Computed values

We ran HSE06 on PbSr₄Se₅ [I4/m, #87] and found that its calculated lowest direct bandgap is 2.752 eV.

We ran r2SCAN on Sc₂SSe₂ [C2/m, #12] and found that its calculated lowest direct bandgap is 1.782 eV.

We ran r2SCAN+D4 on Sr5SeS3Te [Cm] and found that its calculated lowest direct bandgap is 2.829 eV.

We ran r2SCAN+D3(BJ)-ATM on Zn₄Mg₂Se₄STe [P1, #1] and found that its calculated lowest direct bandgap is 2.312 eV.

We ran evGW@r2SCAN on Zn₂BeHgS₂Se₂ [P2, #3] and found that its calculated lowest direct bandgap is 2.430 eV.

We ran HSE06 on ordered Si₀.₅Ge₀.₅ [Pmma, #51] and found that its calculated lowest direct bandgap is 1.192 eV.

We ran PBEsol+D3(BJ) on Ca₅B₃O₉F [Cm, #8] (uniaxially strained by +1.5% along [010], zero transverse strain) and found that its calculated lowest direct bandgap is 4.147 eV.

We ran HSE06 on Mg₃PbSeTe₃ [Pmm2, #25] and found that its calculated lowest direct bandgap is 2.488 eV and its m_h* (harmonic average over directions) is 0.711 mₑ.

When MgPb2I6 [C2/m] (-3% uniaxial strain along [010]) is calculated with HSE12s, the calculated lowest direct bandgap is 3.283 eV.

We ran WC on Ag₂SrS₂ [I4₁/amd, #141] and found that its calculated lowest direct bandgap is 2.039 eV.

We ran HSE06 on LaAgMo2O8 [I-4] (+3% biaxial strain in the (001) plane) and found that its calculated lowest direct bandgap is 4.087 eV.

We ran B1WC on Bi₂HgF₈ [C2/m, #12] and found that its calculated lowest direct bandgap is 4.807 eV.